DFT results

Zn$_{2}$Hg$_{2}$STe$_{3}$ [P3m1] / GGA-PBEsol (remark: without LO-TO splitting) / top zone-centre optical mode: 293 cm-1
BeMg2Te2Se [Cm] / r²SCAN (remark: without LO-TO splitting) / top zone-centre optical mode: 478 cm-1